crystal & symmetry & system & functional & remark & result \\
\hline
amorphous 1:3:2 indium-gallium-zinc oxide & - & Ga atom (bonded to 4 O; 3.70 Å from the defect) at an O vacancy (charge 0; the missing O was bonded to 1 In, 1 Ga and 2 Zn; nearest metals Ga at 1.5 Å, Zn at 1.5 Å, Zn at 2.3 Å, In at 2.7 Å and Ga at 3.4 Å) & LAK on r²SCAN geometries & such values missed their lab check; a learned potential made the glass & quadrupole coupling C_Q of ⁷¹Ga -9.2 MHz \\
the reaction MoO(acac)* → MoO* + acac* on Mo(111) & - & acac: acetylacetonate & r²SCAN+rVV10//rev-vdW-DF2 & the same calculation in rev-vdW-DF2 missed its lab check; only an estimate, as no saddle converged & activation barrier from the adsorbed reactant 1.25 eV \\
reaction Co(CH3NC(CH3)NCH2)(Me-amd)* → Co(Me-amd)* + CH3NC(CH3)NCH2* on Al/Co-terminated CoAl(110) & - & Me-amd: N,N'-dimethylacetamidinate & RPBE//rev-vdW-DF2 & this method puts whole depositions too far uphill & reaction energy (each species adsorbed separately) 0.00 eV \\
a single Au adatom on TiN(111), with a full layer of O in the places of the next N & - & - & transition-state theory on r²SCAN+rVV10 & this method missed its lab check on barriers; the adatom is metastable, as it's lower once it enters or rearranges the surface; an idealized termination; the prefactor is assumed, and may be tenfold off; only a scale, as the barrier is under 3 kT & rate per path of hopping in the easiest direction (100 °C) 6.5e+11 s⁻¹; rate per path of hopping in the easiest direction (250 °C) 1.8e+12 s⁻¹; rate per path of hopping in the easiest direction (400 °C) 3.5e+12 s⁻¹ \\
Si(110), with one H on each top Si atom & - & reaction SiH4 → SiH3* + H* (opening one of the surface's Si-Si bonds), 1.25 nm² cell & r²SCAN+rVV10 & - & Si-Si distance at the transition state (a bond that the reaction forms) 2.45 Å; H-Si distance at the transition state (a bond that the reaction forms) 1.80 Å; Si-H distance at the transition state (a bond that the reaction breaks) 1.93 Å; Si-Si distance at the transition state (a bond that the reaction breaks) 2.50 Å; lower bound on the transition state's imaginary frequency 638 cm-1 \\
InGaZnO4 & P2/m & Ag migration by the interstitial mechanism, with its cations ordered, path: the lowest for long-range travel along one line, charge +1 & GGA-PBEsol & not checked against measurements & migration barrier 0.36 eV \\
the reaction Ru(dmbd)(CO)3(g) + 5/4 CH3OH(g) → Ru(s) + 5/4 dmbd(g) + 3/2 CO2(g) + 5/4 HCHO(g) & - & dmbd: 2,3-dimethylbutadiene & ωB97M-V with measured sublimation enthalpies & this method missed its lab check & reaction enthalpy at 298 K 0.02 eV \\
gaseous Hacac & - & name: acetylacetone (enol) & B2GP-PLYP-D3(BJ)//ωB97X-D3(BJ) & - & vertical ionization energy 9.13 eV; adiabatic ionization energy 8.74 eV \\
bcc Mo(110) / 7.2 N atoms per nm² / hcp Ru(0001) junction & - & lower crystal first, 14:15 ratio of surface cells, max. strain 1.4%, 11° between close-packed directions of adjacent crystals & RPBE & the same calculation in r2SCAN missed its lab check; an idealized interface; the parted faces rebuild & work of separation (at the weakest cut) 3.08 J/m² \\
AlBr3_ads on tungsten (110) & - & - & rev-vdW-DF2 & a pose with a barely broken bond is lower; some starts fell apart, so it may be short-lived & shortest bond from adsorbate Al to surface W 2.67 Å; shortest bond from adsorbate Br to surface W 2.85 Å; longest Al-Br bond length within the adsorbate 2.43 Å \\
amorphous In-Ga-Zn oxide (In:Ga:Zn = 4:1:1) & - & O atom (neighbours Ga at 1.79 Å (which has 4 O), In at 2.08 Å (5 O), In at 2.17 Å (6 O); 2.7 Å from the defect) at an O vacancy holding one H (charge +1; as H on metal; the missing O was bonded to 2 In and 1 Ga; nearest metals In at 2.0 Å, In at 2.2 Å, Ga at 2.9 Å, In at 3.3 Å and In at 3.9 Å) & LAK ΔSCF on r²SCAN geometries & not checked against measurements; a learned potential made the glass; includes a lasting rearrangement of the glass; without the cell's charged background, about 0.2 eV higher per unit of positive charge & core-level O 1s binding-energy shift (relative to its element's mean in the defect-free film) 0.26 eV \\
the reaction NH* → H* + N* on Al/Sc-terminated Al3Sc(111) & - & - & harmonic transition-state theory on r²SCAN+rVV10//rev-vdW-DF2 & the same calculation in rev-vdW-DF2 missed its lab check on barriers & log10 of the forward rate constant in s⁻¹ (200 °C) -5.3; log10 of the forward rate constant in s⁻¹ (300 °C) -2.0; log10 of the forward rate constant in s⁻¹ (400 °C) 0.2; log10 of the backward rate constant in s⁻¹ (300 °C, per site at unit coverages) 1.3 \\
SiO2 (amorphous, low density) & - & reaction Si-O + H2O → Si-OH + H-O of one molecule with one Si-O bond, one representative site, d(Si–O) = 1.63 Å, ∠Si–O–Si = 136°, attacked Si bound to 4 O, leaving O to 2 Si & transition-state theory on r²SCAN+rVV10 & not checked against measurements; the glass is a bond-switching model; no tunnelling or back reaction & log10 of the prefactor in s⁻¹ (including the zero-point term, 25 °C) 14.1; log10 of the rate constant in s⁻¹ (once the molecule is beside the bond, 400 °C) 2.5; log10 of the rate per bond in s⁻¹ (in equilibrium with the gas at 1 bar, 400 °C) -5.0; log10 of the prefactor in s⁻¹ (including the zero-point term, 400 °C) 13.2; log10 of the rate constant in s⁻¹ (once the molecule is beside the bond, 900 °C) 6.8; log10 of the rate per bond in s⁻¹ (in equilibrium with the gas at 1 bar, 900 °C) -0.7 \\
gas-phase dissociative electron attachment e⁻ + SiMe3(NHtBu) → SiMe3⁻ + NHtBu & - & - & ωB97M-V//ωB97X-D3(BJ) & not checked against measurements & thermochemical threshold energy at 0 K 3.53 eV \\
TiN/Al0.67Sc0.33N/TiN stack in short circuit ((0001)-oriented wurtzite film, Ti-terminated (111) electrodes) & - & ferroelectric: 12 cation layers, single domain, ordering: zigzag minority-cation chains, electrodes: rock-salt TiN strained to the ferroelectric, interfaces: abrupt & TASK on r²SCAN+rVV10 geometries & the same calculation in HSE06 missed its lab check; the electrode is strained by up to 5.6% & electron barrier (interface that the polarization points away from) 0.93 eV; electron barrier (interface that the polarization points toward) 2.10 eV; hole barrier (interface that the polarization points away from) 3.08 eV; hole barrier (interface that the polarization points toward) 1.91 eV \\
gas-phase reaction SiH3(NiPr2) → SiH(NiPr2) + H2 & - & - & transition-state theory on r²SCAN-D4//PBE0-D3(BJ) & not checked against measurements & log10 of the high-pressure rate constant in s⁻¹ (200 °C) -13.0; log10 of the high-pressure rate constant in s⁻¹ (300 °C) -8.4; log10 of the high-pressure rate constant in s⁻¹ (400 °C) -5.2 \\
MoOCl4* + SiH3* -> MoOCl3* + SiH3Cl* on Si-terminated Mo5Si3 (110) & - & - & optB88-vdW//rev-vdW-DF2 & the same calculation in rev-vdW-DF2 missed its lab check; further bonds break past the saddle & activation barrier from the separately adsorbed reactants 1.55 eV \\
gas-phase ion-pair formation e⁻ + BH2(NMe3) → BH2⁻ + NMe3⁺ + e⁻ & - & - & B2GP-PLYP-D3(BJ)//ωB97X-D3(BJ) & not checked against measurements; a ground state's spin is unsure & thermochemical threshold energy at 0 K 9.17 eV \\
NH3* + O* → NH2* + OH* on CoSi2(110) (Co/Si termination) & - & - & harmonic transition-state theory on r²SCAN+rVV10//rev-vdW-DF2 & the same calculation in rev-vdW-DF2 missed its lab check on barriers; the saddle has no imaginary mode on a rigid slab & log10 of the forward rate constant in s⁻¹ (200 °C, per site at unit coverages) 5.1; log10 of the forward rate constant in s⁻¹ (300 °C, per site at unit coverages) 6.4; log10 of the forward rate constant in s⁻¹ (400 °C, per site at unit coverages) 7.3; log10 of the backward rate constant in s⁻¹ (300 °C, per site at unit coverages) 8.5 \\
amorphous Ga-Zn oxide (Ga:Zn = 1:5) & - & Zn atom (neighbours O at 1.95, 1.98, 2.03 and 2.13 Å; nearest metal Zn at 2.87 Å; 3.05 Å from the defect) at an O vacancy (charge +1; the missing O was bonded to 4 Zn; nearest metals Zn at 1.8 Å, Zn at 2.3 Å, Zn at 2.5 Å, Zn at 2.7 Å and Zn at 3.1 Å) & HSE06 on r²SCAN geometries & not checked against measurements; a learned potential made the glass; it may ionize in a larger cell; the isotropic part lacks core polarization; this form is never the stable one in HSE06 & isotropic ⁶⁷Zn hyperfine coupling 30.5 MHz; principal ⁶⁷Zn hyperfine value (smallest in size) 28.4 MHz; principal ⁶⁷Zn hyperfine value (middle in size) 29.4 MHz; principal ⁶⁷Zn hyperfine value (largest in size) 33.7 MHz \\
monoclinic (P21/c) HfO2 with In on 6.25% of the cation sites and compensating vacancies on 1.56% of the O sites & - & clamped to the polar phase's (111) plane at +2% biaxial strain, in its own lowest orientation, one quasi-random Hf30In2O63 cell & r²SCAN+rVV10 & - & density 10.264 g/cm³; effective polar phonon frequency 337 cm-1 \\
H-adatom-decorated Hf_W in isolated 1L 2H-WS2 & - & - & dielectric-dependent range-separated hybrid r²SCAN & depends on the cell's size; the same atoms are lower as another defect; such values missed their lab check & transition level above valence band (+1/0) 0.17 eV; transition level below conduction band (+1/0) 2.75 eV; transition level relative to the vacuum level (+1/0) -6.26 eV \\
a single Rh adatom on one layer of pseudomorphic Cu on Rh(111) & - & - & transition-state theory on RPBE with PBEsol's prefactor & not checked against measurements; the added element's arrangement is assumed; the prefactor is assumed, and may be tenfold off & rate per path of exchange with a surface atom (25 °C) 1e+06 s⁻¹; rate per path of exchange with a surface atom (100 °C) 2e+07 s⁻¹; rate per path of exchange with a surface atom (250 °C) 6.2e+08 s⁻¹; rate per path of exchange with a surface atom (400 °C) 4.1e+09 s⁻¹ \\
fluorinated α-Al2O3(0001) with 15.3 F/nm² & - & reaction Al* + 3 F* + PEt3(g) → Al vacancy + AlF3(PEt3)(g) at a top Al atom (originally bonded to 3 O and 3 F), surface unit cell of 1.37 nm² & RPBE//r²SCAN+rVV10 & not checked against measurements & overall reaction energy per atom removed 1.09 eV \\
pre-reaction complex of the gas-phase protolysis MoCl5 + CH3CH(CH3)OH → Mo(CH3CH(CH3)O)Cl4 + HCl & - & calculated as a doublet & ωB97M-V//ωB97X-D3(BJ) & not checked against measurements & enthalpy at 298 K relative to the separated reactants -78.6 kJ/mol \\
aqueous oxidation of the Ge-Si bond of GeH-Si at a corner of a ten-atom cage cut from silicon and capped with H, as on a (111) face, with Si elsewhere (a cluster model of SiGe) by HO2⁻ & - & with 3 extra water molecules treated explicitly, 1 mol L⁻¹ etchant, oxidation via a multistep mechanism & ωB97M-V/SMD//B3LYP-D4 & this method missed its lab check & electronic energy of the reactant complex relative to the separated reactants -35.3 kJ/mol; electronic energy of the first transition state relative to the separated reactants (Si-O forms) -10.7 kJ/mol; electronic energy of the intermediate relative to the separated reactants (with the bond whole) -56.8 kJ/mol; electronic energy of the second transition state relative to the separated reactants (Ge-O forms, Ge-Si breaks and O-O breaks) -13.1 kJ/mol; electronic energy of the product complex relative to the separated reactants -443.2 kJ/mol \\
CNb2Sn MAX phase & - & r²SCAN geometry & PBEsol + Boltzmann transport with a constant mean free path & the same calculation in r2SCAN missed its lab check & apparent carrier density from the size of the mean Hall coefficient at 295 K 3.43 ×10²² cm⁻³; Hall mobility at 295 K per nm of mean free path 1.61 cm²/(V s) \\
substitutional nitrogen at the O site in the 180° polarization domain wall lying on (100) in Pca2_1 Hf0.5Zr0.5O2 & - & wall: tetragonal pattern retained and polar layers in register, cation order: alternating planes along c, charge: -1, defect position: (0.25, 0.25, 0.25) in nonpolar parent cell, site: O (CN 4), wall area per defect: 51 Å², wall motion: O stays in its cation tetrahedron & HSE06 on r²SCAN+rVV10 geometries & not checked against measurements; depends on the cell's width & barrier for the same area of wall without the defect 0.297 eV \\
gaseous OsH4⁺ & - & doublet, cation of: osmium tetrahydride & B2GP-PLYP-D3(BJ)//ωB97X-D3(BJ) & - & electronic energy of the quartet relative to the doublet 0.26 eV \\
ionizing electron–MgH(NH2) collision producing MgH + NH2⁺ + 2e in the gas phase & - & - & PBE0-D3(BJ)//ωB97X-D3(BJ) & not checked against measurements & thermochemical threshold energy at 0 K 14.50 eV \\
gaseous B2H6 & - & name: diborane & ωB97M-V//ωB97X-D3(BJ) & - & change in the cation's energy on relaxing from the neutral's geometry -0.72 eV \\
AlH3 adsorbed on Al/Ni-terminated NiAl(110) & - & - & detailed balance with unit sticking on r²SCAN+rVV10//rev-vdW-DF2 & the same calculation in rev-vdW-DF2 missed its lab check on binding energies & log10 of the desorption rate constant in s⁻¹ (200 °C) -9.5; log10 of the desorption rate constant in s⁻¹ (300 °C) -5.0; log10 of the desorption rate constant in s⁻¹ (400 °C) -1.9 \\